formula  symmetry  case  method  remark  result
Tl2PdHgCl6  C2/m, No. 12  -  DFT-r2SCAN  -  calculated widest gap near the Fermi level 1.605 eV; calculated gap between filled and empty levels 1.605 eV
SnGeSi8  P1, No. 1  neutral Ge antisite on the Si site (site 6 of 8), 30-atom cell  DFT-r2SCAN  -  calculated widest gap near the Fermi level 0.506 eV; calculated gap between filled and empty levels 0.506 eV
sodium tetraselenide  I-42d, No. 122  Sr atom occupying a Na lattice site (site 1 of 2), 1 in 16  DFT-PBEsol  -  calculated widest gap near the Fermi level 0.928 eV; calculated gap between filled and empty levels 0.000 eV
Eu2CoS2Te2O14  P-1, No. 2  Se atom occupying an O lattice site (site 7 of 7), 1 in 28  DFT-HSE06  doubtful  calculated widest gap near the Fermi level 1.588 eV
Ga4N3P  Pmn21, No. 31  neutral Li interstitial defect, 32-atom cell  DFT-r2SCAN  -  calculated widest gap near the Fermi level 1.757 eV; calculated gap between filled and empty levels 0.000 eV
Zn3Ga2Se6  R3, No. 146  S atom occupying a Se lattice site (site 1 of 4), 1 in 18  TPSSh  -  calculated widest gap near the Fermi level 2.083 eV; calculated gap between filled and empty levels 2.083 eV
Ag2W2O7  P-1  Pb substituting for Ag (site 1 of 2), 1 in 8  DFT-HSE06  -  calculated widest gap near the Fermi level 2.653 eV; calculated gap between filled and empty levels 0.000 eV
aluminum tetraoxycarbide  Cmc21, No. 36  S atom occupying an O lattice site (site 2 of 3), 12.5% S  DFT-r2SCAN  -  calculated widest gap near the Fermi level 2.278 eV; calculated gap between filled and empty levels 2.278 eV